Q: What does HISS give for KNaPH(112̄0) surface [P3m1, no. 156] (7.4 Å slab)?
A: The calculated band gap is 1.3 eV.

Task: estimate the HISS result for HfZr₂Co₃(101̄0) surface [P3̄m1, no. 164] (3.8 Å slab).
Answer: calculated band gap 0.0 eV